{"formula": "ordered Zr0.5Ti0.5S2Br2", "sg": "C2, no. 5", "xc": "rVV10", "remark": "without LO-TO splitting", "highest zone-center phonon [cm⁻¹]": 533}
{"formula": "Nb2AlC", "sg": "R-3m", "xc": "HSE06", "remark": "without LO-TO splitting", "highest zone-center phonon [cm⁻¹]": 674}
{"formula": "Ti5Pd", "sg": "Cmmm, no. 65", "case": "[100] axis strained uniaxially by +1%", "xc": "PBEsol", "remark": "without LO-TO splitting", "highest zone-center phonon [cm⁻¹]": 273}
{"formula": "ordered Sr2Cd0.5Hg0.5As2", "sg": "Cm, no. 8", "case": "ε_biax = +1% in the (001) plane", "xc": "PBEsol", "remark": "without LO-TO splitting", "highest zone-center phonon [cm⁻¹]": 176}
{"formula": "MgPbHg2S4", "sg": "Cm, no. 8", "xc": "PBEsol", "remark": "without LO-TO splitting", "highest zone-center phonon [cm⁻¹]": 362}
{"formula": "Na2InScSeS3", "sg": "Pm, no. 6", "xc": "MACE-MPA-0 (machine-learned potential)", "remark": "without LO-TO splitting", "highest zone-center phonon [cm⁻¹]": 280}
{"formula": "β-YDS", "sg": "C2/m, no. 12", "case": "ε_biax = +2% in the (001) plane", "xc": "r2SCAN", "remark": "without LO-TO splitting", "highest zone-center phonon [cm⁻¹]": 1053}
{"formula": "Pb3SeO4I2", "sg": "Amm2, no. 38", "xc": "r2SCAN", "remark": "without LO-TO splitting", "highest zone-center phonon [cm⁻¹]": 587}